We ran r²SCAN on a P_O center (next to 6 Sr) in cubic Ba1 O4 Sr3 (Pm-3m) (1 in every 16 substituted) (remark: doubtful: differences from other cells or methods may come from unequal k-meshes, smearings or other settings) and found that its max. atomic spin moment m_s is 0.556 μ_B.

We ran WC on a (11-20) slab of trigonal Al1 B1 N1 P1 (P3m1) (4.7 Å thick) and found that its ionization potential (IP) is 5.42 eV.

We ran HISS on the (11-20) surface of Hg4ZnSe2Te3 (R3m) (6.6 Å film) (remark: doubtful: it includes the strain energy of another functional's geometry) and found that its E_surf is 0.17 J/m^2.

We ran PBEsol on a (100) slab of orthorhombic Hf1 N2 Nb1 (Pbcm) (12.2 Å thick) and found that its electronic DOS in a window of about ±0.2 eV centered on the Fermi energy is 0.460 states/eV per atom.